Calculated properties

formula; symmetry; system; theory; remark; result
Ce4NiSb4; No. 194; -; r²SCAN; the magnetic order is undecided; total magnetic moment per atom 0.00 μB/atom
Hf2ReIr; No. 123; -; r²SCAN; -; "calculated density 17.65 g/cc; ΔE vs. competing phases 16 meV atom⁻¹; D(E_F) 0.25 per eV per atom"
La3Cu3As4; I-43d; -; r²SCAN; -; "calculated density 7.14 g/cc; ΔE vs. competing phases 106 meV atom⁻¹; energy of cohesion 4.52 eV atom⁻¹"
LiHg2; No. 191; -; r²SCAN; -; cell volume per atom 21.4 Å³ per atom
NaAgCl2; No. 166; -; r²SCAN; -; cell volume per atom 21.6 Å³ per atom
ThMo6S8; R-3; -; r2SCAN+rVV10; -; cell volume per atom 18.1 Å³ per atom
CdZnO2; No. 33; -; r²SCAN; -; total magnetic moment per atom 0.00 μB/atom
MnGe; P63/mmc; (10-10) surface, slab: large; RPBE; -; "DFT-RPBE adsorption energy E_ads of C 2.84 eV; DFT-RPBE adsorption energy E_ads of O 0.09 eV; ΔE_C* − ΔE_O* (RPBE) 2.76 eV"
CaHgMo2O8; No. 82; -; r²SCAN; -; "calculated density 5.97 g/cc; ΔE vs. competing phases 16 meV atom⁻¹; energy of cohesion 5.19 eV atom⁻¹"
La2Ni2S; R-3m; (01-18) surface, no spin; GGA-PBEsol; -; surface energy σ 1.02 J/m^2
RbNbSe2; No. 11; -; r2SCAN+rVV10; -; total magnetic moment per atom 0.00 μB/atom
Ti5AlSb3; No. 62; interstitial oxygen (O_i); r²SCAN; -; "E_bind (single O interstitial) 3.47 eV; change in cell volume induced by one extra oxygen atom 8.7 Å³; O-induced change in net cell magnetic moment (one atom added) 0.00 μB"
Sm3Er2Pt2Pb; I-42m; -; r²SCAN; 4f moments left out; total magnetic moment per atom 0.00 μB/atom
Hf2Hg2N; No. 164; (01-13) surface; r²SCAN; -; surface energy σ 1.29 J/m^2
BiMg2ScMo6O24; No. 7; -; HSE; -; theoretical smallest direct band-gap energy E_g,dir 3.23 eV
Ca2Si5N8; P21; -; HSE; -; ΔH_f -1.26 eV atom⁻¹
Ce2Mo3O12; C2/c; -; GGA-PBEsol; -; f-electron excitation energy to the unoccupied bands in the Hubbard-I approximation 3.2 eV
GaTeCl; Pca21; (010) surface; r2SCAN+rVV10; -; ionization energy 6.98 eV
RbBa3Sr4Ir4Ta4O24; No. 215; -; r²SCAN; -; "elastic shear modulus 93 GPa; Young's modulus of elasticity 240 GPa"
W4Pt2C3; No. 194; (0001) surface; r²SCAN; -; surface energy σ 1.87 J/m^2
GaAs3O9; No. 9; -; r²SCAN; -; ΔH_f -1.38 eV atom⁻¹
Li6ScZr2N5; No. 8; -; r2SCANh; -; "theoretical smallest direct band-gap energy E_g,dir 1.70 eV; theoretical band gap with SOC 1.53 eV; calculated density 3.68 g/cc; ΔE vs. competing phases 94 meV atom⁻¹"
Ca7La16BeSn8O48; No. 1; -; HSE; -; "calculated density 6.12 g/cc; ΔE vs. competing phases 52 meV atom⁻¹"
Ba2AgWO6; I4/m; -; r²SCAN; -; "calculated density 7.55 g/cc; ΔE vs. competing phases 43 meV atom⁻¹; energy of cohesion 5.55 eV atom⁻¹; D(E_F) 0.11 per eV per atom"
Ni2Ga2Al; P-3m1; (01-12) surface, no spin; r²SCAN; -; E_vac − E_F 4.79 eV
MnFe4Co2Al; No. 51; (001) surface; r²SCAN; -; E_vac − E_F 3.77 eV
Na3TeF; Pm-3m; -; r2SCAN+rVV10; -; cell volume per atom 20.0 Å³ per atom
Fe2CoSn; No. 63; -; r²SCAN; -; ΔH_f 0.07 eV atom⁻¹
Bi2O2Te; No. 139; -; HSE06 with spin-orbit coupling; -; HSE06 energy gap without minus with spin-orbit interaction 0.25 eV
Hf2Te11; C2/m; element: Te; r2SCAN, with a core hole; -; "average Te 3d5/2 binding energy (core-hole method) 572.38 eV; site-to-site spread in Te 3d5/2 binding energy (max − min) 0.50 eV"
Hf2NS; No. 194; -; r²SCAN; -; ΔH_f -1.65 eV atom⁻¹
Y2O2(CO3); No. 63; -; G0W0 from r2SCAN; -; theoretical G₀W₀ gap 6.98 eV